First-principles data

We ran DFT (r2SCAN) on the neutral Y vacancy in YRh$_{2}$Si$_{2}$ (space group I4/mmm) and found that its change of the net moment by a vacancy is 0.00 μB.
When the neutral N vacancy in ScZr$_{2}$N$_{2}$ (space group R$\bar{3}$m) is calculated with DFT (r2SCAN), the change of the net moment by a vacancy is -1.4 μB.
When the neutral N vacancy in Zr$_{2}$ZnN (space group P6$_{3}$/mmc) is calculated with DFT (r2SCAN), the change of the net moment by a vacancy is 0.00 μB.
We ran DFT (r2SCAN) on a neutral Sr vacancy in SrIr3Te6 (space group P-31m) and found that its change of the net moment by a vacancy is 0.00 μB.
When the neutral N vacancy in Li$_{3}$CoN$_{2}$ (space group Ibam) is calculated with DFT (r2SCAN), the change of the net moment by a vacancy is 1 μB.
We ran DFT (r2SCAN) on the neutral N vacancy in Si$_{9}$O$_{2}$N$_{6}$ (space group P2$_{1}$) and found that its change of the net moment by a vacancy is 1 μB.
When a neutral vacancy on the Cl sublattice in UY$_7$Tl$_4$Cl$_{28}$ (space group No. 1) is calculated with r2SCAN+rVV10, the change of the net moment by a vacancy is -7 μB.
We ran r2SCAN+rVV10 on the neutral Ti vacancy in Ti$_{6}$PdZn (space group Pm$\bar{3}$) and found that its change of the net moment by a vacancy is 2.26 μB.
We ran r2SCAN+rVV10 on the neutral Te vacancy in NaSr$_{3}$GaSb$_{2}$Te$_{2}$ (space group P2$_{1}$/c) and found that its change of the net moment by a vacancy is 0.00 μB.
When the neutral O vacancy in AgIn$_{5}$Hf$_{2}$(BO$_{3}$)$_{8}$ (space group P6$_{3}$/m) is calculated with DFT (r2SCAN), the change of the net moment by a vacancy is 0.00 μB.
We ran DFT (r2SCAN) on the neutral O vacancy in La$_{4}$Pt$_{6}$O$_{19}$ (space group Pn$\bar{3}$) and found that its change of the net moment by a vacancy is -0.12 μB.
We ran DFT (r2SCAN) on the neutral N vacancy in Li$_{2}$ScHfN$_{3}$ (space group P2$_{1}$/c) and found that its change of the net moment by a vacancy is 0.00 μB.
When the neutral Al vacancy in LiAl$_{5}$Te$_{4}$ (space group I$\bar{4}$) is calculated with r2SCAN+rVV10, the change of the net moment by a vacancy is 0.00 μB.
We ran DFT (r2SCAN) on a neutral O vacancy in K5ErMo4O16 (space group C2/c) (remark: 4f moments left out) and found that its change of the net moment by a vacancy is 0.00 μB.
We ran DFT (r2SCAN) on a neutral Si vacancy in GeSi7C8 (space group R3m) and found that its change of the net moment by a vacancy is 0.93 μB.
When the neutral O vacancy in Li$_{2}$GaAlO$_{4}$ (space group Imma) is calculated with DFT (r2SCAN), the change of the net moment by a vacancy is 0.00 μB.